With PBEsol on HSE06 geometries, we obtain for a N–Sn defect pair (N_{i}–Sn_{Si}) in silicon-I (charge 0, spin 1/2, about Cs symmetry, nucleus: Si with 3 Si at 2.34 to 2.37 Å and 1 Sn at 2.64 Å, 5.77 Å from the atom with the most spin) (remark: sensitive to the k-mesh) a net spin on the atom (in its Voronoi cell) of 0.066 electrons.